Q: What does GW (G₀W₀@HSE06) give for NaTlCdS2 (C2/m)?
A: The calculated direct band gap is 2.311 eV.